{"compound": "diamond cubic Si", "space_group": "Fd-3m", "system": "Ga on Si's site next to Zn on Si's site, charge 0, spin 1/2, about Cs symmetry, nucleus: Si with 4 Si at 2.35 to 2.36 Å, 3.8 Å from the atom with the most spin, mean of 2 alike", "method": "PBEsol on HSE06 geometries", "remark": "probably depends on the cell's size; the isotropic part lacks core polarization", "²⁹Si Fermi contact term [MHz]": -5.34, "²⁹Si anisotropic hyperfine parameter b (with A∥ = a + 2b) [MHz]": -2.97}
{"compound": "4H-SiC", "space_group": "P63mc", "system": "As–H complex (As_Si–H_i), 4H polytype, charge +1, spin 1/2, on the quasi-cubic site of Si, about Cs symmetry, nucleus: Si with 4 C at 1.87 to 1.89 Å, 3.04 Å from the atom with the most spin, mean of 2 alike", "method": "PBEsol on HSE06 geometries", "remark": "this charge is never the stable one; the isotropic part lacks core polarization", "²⁹Si Fermi contact term [MHz]": -21.6, "²⁹Si anisotropic hyperfine parameter b (with A∥ = a + 2b) [MHz]": -2.11}
{"compound": "beta-Si3N4", "space_group": "P63/m", "system": "Si on N's site next to interstitial O, charge 0, spin 1/2, on the N site with 3 Si at a mean 1.74 Å, about C1 symmetry, nucleus: Si with 3 N at 1.75 to 1.78 Å and 1 Si at 2.27 Å, 2.27 Å from the atom with the most spin", "method": "HSE", "remark": "this charge is never the stable one; the isotropic part lacks core polarization", "²⁹Si Fermi contact term [MHz]": 32.7, "²⁹Si anisotropic hyperfine parameter b (with A∥ = a + 2b) [MHz]": 2.76}
{"compound": "α-quartz SiO2", "system": "Au interstitial (Au_i), charge +2, spin 1/2, about C2 symmetry, nucleus: Si with 4 O at 1.57 to 1.70 Å, 2.91 Å from the atom with the most spin, mean of 2 alike", "method": "HSE", "remark": "the isotropic part lacks core polarization", "²⁹Si Fermi contact term [MHz]": 4.01, "²⁹Si anisotropic hyperfine parameter b (with A∥ = a + 2b) [MHz]": 0.39}